Simulation summary

Crystal & Symmetry & Case & Theory & Remark & Result \\
\hline
Mo & Im-3m & in tension along [110], other stresses relaxed & r2SCAN & past the first instability in r2SCAN & lowest phonon frequency at 22.5% tensile strain (small-supercell wavevectors, translational modes excluded, negative if imaginary) -2.32 THz; lowest phonon frequency at 25% tensile strain (small-supercell wavevectors, translational modes excluded, negative if imaginary) -3.32 THz \\
gas-phase reaction CH2C(NH2)NH2 → CH2CNH + NH3 & - & - & r2SCAN-D4//PBE0-D3(BJ) & not checked against measurements & Δ$_r$H(298 K) 95.7 kJ/mol \\